DFT results

monoclinic GeTe$_2$ in P2$_1$/c, at 1.5 GPa by r2SCAN+D3(BJ) => density of states N(E) averaged over approximately E$_F$ ± 0.4 eV 0.189 states/eV per atom
MoS2 in R-3m by rev-vdW-DF2 => density of states N(E) averaged over approximately E$_F$ ± 0.4 eV 0.484 states/eV per atom
AlGaNAs in Pmc21 by optB88-vdW => density of states N(E) averaged over approximately E$_F$ ± 0.4 eV 0.033 states/eV per atom
Ga4Al2NSb5 in P3m1 by r2SCAN => density of states N(E) averaged over approximately E$_F$ ± 0.4 eV 0.115 states/eV per atom